Computed values

## In2Ga3P4As (space group Imm2), +1.6% biaxial strain in the (010) plane
r2SCAN results
harmonic average of the effective mass of holes over crystal directions: 0.157 m0

## Pb2InTaO6 (space group P4/mmm)
LDA results
remark: doubtful
harmonic average of the effective mass of holes over crystal directions: 0.649 m0

## SnSiO4 (space group Pc), +1.5% biaxial strain in the (001) plane
PBEsol results
remark: doubtful
harmonic average of the effective mass of holes over crystal directions: 5.287 m0

## Pb2HfZrO6 (space group P4/mmm)
revPBE results
remark: doubtful
harmonic average of the effective mass of holes over crystal directions: 0.479 m0

## V2MoO8, 2D sheet, +1% uniaxial strain along the shortest lattice vector, other dimensions fixed
PBEsol results
harmonic average of the effective mass of holes over crystal directions: 6.965 m0

## W4S3Se5 (space group Cm), under biaxial strain of +0.75% in the (100) plane
GFN1-xTB (tight binding) results
harmonic average of the effective mass of holes over crystal directions: 0.686 m0
ΔE vs. the undeformed cell: 1.349 meV per atom
half-trace of the in-plane stress tensor (compression negative): 1.565 GPa

## Cs3TaO8 (space group I-42m), +3% (110) biaxial strain, out-of-plane dimension fixed
r2SCAN results
remark: doubtful
harmonic average of the effective mass of holes over crystal directions: 5.049 m0

## BaSrTi2O6 (space group P4/mmm), under biaxial strain of -1.5% in the (001) plane
LDA results
remark: doubtful
harmonic average of the effective mass of holes over crystal directions: 1.121 m0

## KGeI2Br (space group P4/mmm)
AM05 results
remark: doubtful: the gap is so narrow that the bands may be inverted
harmonic average of the effective mass of holes over crystal directions: 0.026 m0

## HAlO2 (space group Pa-3)
PBEsol results
harmonic average of the effective mass of holes over crystal directions: 1.082 m0

## Pt4S5Se3 (space group Cm)
mBJ results
harmonic average of the effective mass of holes over crystal directions: 0.874 m0

## Cs2CuAlCl6 (space group Fm-3m), keeping the Cs2CuAlBr6 lattice
PBE results
remark: doubtful
harmonic average of the effective mass of holes over crystal directions: 3.375 m0